## H interstitial near the nitrided SiO2/4H-SiC interface on the polar faces, 4.7 Å into the 4H-SiC from interface 2, the C face, (000-1), of 4H-SiC against nitrided SiO2, bonded to 1 C at charge +1, bonded to 4 Si at charge -1
TASK results
remark: one site in one model; its depth differs with its charge; the same calculation in HSE06 missed its lab check
effective electron correlation energy, U_eff, of the defect in charge state 0: -1.36 eV

## interstitial oxygen close to the interface of Al2O3 with the (0001) face of 4H-SiC, interface 2, Al2O3 against the C face ((000-1)) of 4H-SiC, 5.0 Å into the 4H-SiC, bonded to 1 C and 2 Si when charged +2, to 3 Si when charged -2
HSE06 results
remark: one site in one model; this method missed its lab check
effective electron correlation energy, U_eff, of the defect in charge state +1: 0.34 eV